According to DFT-r2SCAN, Mn13Ir7 in P4/m has a magnetic moment per atom of 0.58 μB per atom.